DFT results

According to HSE06 hybrid DFT, Al-site Pt (Pt_Al) in ordered In0.25Al0.75P (space group No. 215) (an ordered alloy) has a ZPL position for hole capture by a center of charge -1 of 1.24 eV, a reorganization energy for hole capture by the q = -1 defect of 0.22 eV, an average phonon energy for hole capture in charge state -1 of 33 meV, a Huang–Rhys factor (lower bound) for hole capture in the -1 charge state of 6.6, a classical barrier ΔEb for non-radiative hole capture in the -1 charge state of 1.20 eV and a luminescence band maximum for radiative capture of a hole by the defect with charge -1 of 1.02 eV.
According to r2SCAN with HSE06 band edges, Zr-site vanadium in zircon (ZrSiO4) (remark: this method missed its lab check on levels) has a ZPL position for electron capture by a center of charge 0 of 3.54 eV, a reorganization energy for electron capture by the q = 0 defect of 1.21 eV, a mean phonon energy of the q → q − 1 electron-capture transition with q = 0 of 66 meV, a lower bound on the electron–phonon coupling strength (Huang–Rhys S) for electron capture at defect charge 0 of 18.2, a classical electron capture barrier ΔEb (initial charge 0) of 1.12 eV and an emission linewidth at 300 K for electron capture by the 0 charge state of 0.72 eV.